With PET-OMat-S (machine-learned potential), we obtain for a (110)-oriented surface of Sr3Mg2Al4 intermetallic (space group C2/m) (film thickness 8.8 Å) a surface energy of 0.45 J/m².
Calculations on LiAgSO4(100) surface (space group I-4) (film thickness 5.1 Å) with WC (remark: doubtful: it includes the strain energy of another functional's geometry) yield a surface energy of 0.41 J/m².
With r²SCAN, we obtain for YSbS3(010) surface (space group P21/m) (film thickness 10.1 Å) a surface energy of 0.44 J/m².
Calculations on Sn2BiSbTe5(010) surface (space group Cm) (film thickness 12.4 Å) with r²SCAN yield a surface energy of 0.17 J/m².
With SCAN+rVV10, we obtain for the (010) surface of Cu2HgGeSTe3 (space group Cm) (12.7 Å film) (remark: doubtful: it includes the strain energy of another functional's geometry) a surface energy of 0.54 J/m².
With HSE06, we obtain for the (110) surface of CoNiZnGe (space group F-43m) (4.0 Å film) (remark: doubtful: it includes the strain energy of another functional's geometry) a surface energy of 1.13 J/m².
With r²SCAN, we obtain for a (10-10)-oriented surface of YZn2Ga intermetallic (space group P63/mmc) (film thickness 3.7 Å) a surface energy of 1.50 J/m².
Calculations on the (110) surface of Cu2CdSiS2Te2 (space group Fmm2) (8.6 Å film) with PET-OMat-S (machine-learned potential) yield a surface energy of 0.42 J/m².
Calculations on a (110)-oriented surface of HfTiNbPd intermetallic (space group P4mm) (film thickness 4.6 Å) with PBEsol yield a surface energy of 2.01 J/m².
With PBEsol, we obtain for a (110)-oriented surface of Ta8Nb3 intermetallic (space group C2/m) (film thickness 8.9 Å) a surface energy of 2.77 J/m².
With PET-OMat-S (machine-learned potential), we obtain for HfZrCN(100) surface (space group I-4m2) (film thickness 11.5 Å) a surface energy of 1.33 J/m².
With PBEsol, we obtain for a (100)-oriented surface of Ca2Pd3 intermetallic (space group P4/mbm) (film thickness 7.0 Å) a surface energy of 1.10 J/m².
Calculations on a (010)-oriented surface of potassium cyanide (KCN) (space group Cc) (film thickness 6.5 Å) with PBEsol yield a surface energy of 0.19 J/m².
Calculations on a (11-20)-oriented surface of BaSrTe2 (barium strontium telluride) (space group R-3m) (film thickness 9.6 Å) with PBEsol yield a surface energy of 0.58 J/m².
Calculations on a (100)-oriented surface of La8Al2Ge (lanthanum aluminum germanide) (space group C2/m) (film thickness 8.8 Å) with HSE06 (remark: doubtful: it includes the strain energy of another functional's geometry) yield a surface energy of 0.95 J/m².
Calculations on a (100)-oriented surface of LaPdAuGe2 (lanthanum palladium gold germanide) (space group P4/nmm) (film thickness 4.4 Å) with vdW-DF-cx (remark: doubtful: it includes the strain energy of another functional's geometry) yield a surface energy of 1.36 J/m².
Calculations on CaInO2Cl(100) surface (space group C2/m) (film thickness 16.2 Å) with r²SCAN yield a surface energy of 0.84 J/m².
With PET-MAD-S 1.6 (machine-learned potential), we obtain for a (110)-oriented surface of TaAuAg intermetallic (space group P4/nmm) (film thickness 6.0 Å) a surface energy of 1.72 J/m².
With MACE-MPA-0 (machine-learned potential), we obtain for the (0001) surface of Ni3Al (space group P63/mmc) (8.1 Å film) a surface energy of 2.06 J/m².
Calculations on a (11-20)-oriented surface of PbCdSnS3 (lead cadmium tin sulfide) (space group P3m1) (film thickness 4.0 Å) with PET-OMat-S (machine-learned potential) yield a surface energy of 0.09 J/m².
Calculations on a (100)-oriented surface of Fe4ZnGa intermetallic (space group C2/m) (film thickness 14.0 Å) with HSE06 (remark: doubtful: it includes the strain energy of another functional's geometry) yield a surface energy of 2.01 J/m².
With PBEsol, we obtain for arsenopyrite-type FeAsTe(110) surface (film thickness 8.2 Å) (remark: doubtful) a surface energy of 1.60 J/m².
With HSE06, we obtain for a (001)-oriented surface of Ta2Nb9 intermetallic (space group C2/m) (film thickness 12.4 Å) (remark: doubtful: it includes the strain energy of another functional's geometry) a surface energy of 2.69 J/m².
Calculations on the (100) surface of LaPdAuSn2 (space group P4/nmm) (4.6 Å film) with r2SCAN+SOC (remark: doubtful: it includes the strain energy of another functional's geometry) yield a surface energy of 0.92 J/m².
Calculations on a (101)-oriented surface of Zr4AuGe (zirconium gold germanide) (space group P4/mcc) (film thickness 4.2 Å) with LDA (remark: doubtful: it includes the strain energy of another functional's geometry) yield a surface energy of 2.00 J/m².
With SevenNet-0 (machine-learned potential), we obtain for a (11-20)-oriented surface of TiTaW intermetallic (space group P3m1) (film thickness 4.5 Å) a surface energy of 2.26 J/m².
Calculations on the (110) surface of AuSn4Sb3 (space group Pmn21) (12.0 Å film) with r²SCAN yield a surface energy of 0.39 J/m².
Calculations on a (110)-oriented surface of Rh3Co7 intermetallic (space group Amm2) (film thickness 7.8 Å) with SevenNet-l3i5 (machine-learned potential) yield a surface energy of 2.36 J/m².
With PBEsol, we obtain for a (001)-oriented surface of Au2Al intermetallic (space group I41/amd) (film thickness 22.8 Å) (remark: doubtful) a surface energy of 0.66 J/m².
Calculations on a (101)-oriented surface of ScMo2Al4 intermetallic (space group I4/mmm) (film thickness 12.3 Å) with r²SCAN yield a surface energy of 1.88 J/m².
With r²SCAN, we obtain for In5P4As(100) surface (space group I-4) (film thickness 4.7 Å) a surface energy of 1.03 J/m².
Calculations on a (100)-oriented surface of Cd4HgSe5 (cadmium mercury selenide) (space group I-4m2) (film thickness 6.5 Å) with r²SCAN yield a surface energy of 0.35 J/m².